Crystal; Space group; System; Functional; Computed band gap [eV]; measured
yttrium scandate; No. 156; in the LaScO3 lattice; rSCAN; 3.71; YScO3 (amorphous): band gap = 6.0 eV (film)
Al2YLaO6; No. 123; -; optB88-vdW; 3.21; -
SiO2; I41/amd; -; HSE; 8.15; SiO2 (phase not stated): band gap = 8.8 eV (approximate value)
Co2OTe; P3m1; +3.6% uniaxial strain along [11-20], other dimensions held; GGA-PBEsol; 0.00; -
TlRbAu2O4; Amm2; -; HSE06@PBE; 2.86; -
SnSi3; No. 164; (10-10) plane strained biaxially by -1.5%, remaining dimensions unchanged; DFT-LDA; 0.00; -
Zn4Te3S; No. 8; +3% uniaxial deformation along [010], cell otherwise fixed; MS2; 0.86; -
wurtzite beryllium telluride; -; uniaxial strain ∥ [11-20]: +0.75%; HSE06@PBE; 2.73; unstrained BeTe (F-43m): band gap = 2.8 eV
Al3Te4; No. 227; -; r²SCAN; 0.00; -
hafnium tetrachloride; No. 13; +1.5% isotropic strain within the (001) plane; PBE0@PBE; 6.24; -
GaInSe2; No. 186; -1% isotropic strain within the (0001) plane; HSE06@PBE; 1.31; -
strontium hafnate; No. 127; -; GGA-PBEsol; 3.67; SrHfO3 (cubic perovskite, Pm-3m): band gap = 6.1 eV